Calculations on a single gas-phase pair of neutral Ga and Os atoms (lowest state found, head-on (180° c.m. scattering), c.m. energies) with scalar-relativistic PBE0 (remark: not checked against measurements) yield a minimum internuclear distance at a collision energy of 300 eV of 0.886 angstrom, a minimum internuclear distance at a collision energy of 1000 eV of 0.663 angstrom and a minimum internuclear distance at a collision energy of 3000 eV of 0.4894 angstrom. Calculations on a single W-for-Si substitution in the terminating Si plane of CoSi₂(111) (W shifts off the site during geometry optimization) with r2SCAN+rVV10 on rescaled rev-vdW-DF2 geometries (remark: the same calculation in rev-vdW-DF2 missed its lab check on pure metals; the thin clean slab is slightly more stable with its upper planes slid) yield a W-for-Si substitution energy vs. solid tungsten and silicon of 1.50 eV and a segregation energy relative to the equivalent site 6.1 Å below the surface (negative if this site is favored) of 0.53 eV.